DFT results

optB88-vdW//rev-vdW-DF2 predicts that RuH2(PF3) adsorbed on Ru(0001) (remark: the same calculation in rev-vdW-DF2 missed its lab check) has a ΔE_form (ref. Ru(s), HF(g), PH3(g), H2(g)) of -2.45 eV. HSE06 predicts that interstitial O2 in a-InGaZnO4 (cooling rate 270 K/ps) (at the edge of a void, where it stays an S = 1 O2 molecule at net charge 0, neither O attached to a metal, electron chemical potential at the CBM, O2 gas reservoir) (remark: a learned potential made the glass; not checked against measurements, and a related check on crystals missed; without dispersion; one site in one model; includes a lasting rearrangement of the glass) has a formation energy of the defect in the -1 charge state of 0.26 eV and a formation energy of the defect in the -2 charge state of -0.14 eV. RPBE//rev-vdW-DF2 predicts that atomic H adsorbed on Rh(111) precovered with 4.0 CO per nm² (1.01 nm² cell) (remark: the same calculation in rev-vdW-DF2 missed its lab check on clean surfaces) has an E_form (ref. H2(g)) of -0.33 eV and a weakening of adsorption relative to the clean surface (positive if weaker) of 0.04 eV. optB88-vdW//rev-vdW-DF2 gives CH2CHCC adsorbed on Mo(111) (remark: the same calculation in rev-vdW-DF2 missed its lab check) a formation energy (reference species: CH4(g), H2(g)) of 3.09 eV.